crystal  case  theory  length of its S-Zn bond to the surface (before the kick) [Å]  mean S-H bond length within the group (before the kick) [Å]  total Bader charge of the group (before the kick) [e]  Bader charge of the kicked S (before the kick) [e]  mean Bader charge of the Zn bonded to it (before the kick) [e]
zinc-blende ZnS(110), with one H2S for each top Zn, a third of them split into SH and H  recoil ejection of H2S from the surface, surface-normal impulse toward the vacuum on all of H2S, linked to the slab by 1 S–Zn bond, its S located 0.76 Å below the uppermost atom, 1.22 nm² cell at 0 K  r2SCAN  2.47  1.37  0.06  -0.15  0.92